Q: What does r²SCAN on HSE06 geometries give for gallium-site manganese complexed with the gallium vacancy in gallium nitride (charge 0, spin 5/2, about Cs symmetry, nucleus: Ga with 4 N at 1.93 to 1.95 Å, 3.21 Å from the atom with the most spin, mean of 2 alike) (remark: may be spin-contaminated; the isotropic part lacks core polarization; in a test radical the isotropic part was over 25% off the all-electron value)?
A: The gallium-69 contact hyperfine constant is 12.8 MHz and the axial hyperfine coupling constant b of ⁶⁹Ga (with A∥ = a + 2b) is 0.89 MHz.